DFT results

| Compound | Space group | Case | Functional | Remark | Isotropic part of the ⁴⁷Ti hyperfine tensor [MHz] |
|---|---|---|---|---|---|
| rutile TiO₂ | No. 136 | Tc_Ti defect, charge -2, spin 3/2, about Cs symmetry, nucleus: Ti with 6 O at 1.87 to 2.02 Å, 3.56 Å from the atom with the most spin | PBEsol on HSE06 geometries | hardly checked against measurements for such a metal; this charge is never the stable one; much of the isotropic part may be the PAW potential's error; the orbital term is left out, and may be large | 1.44 |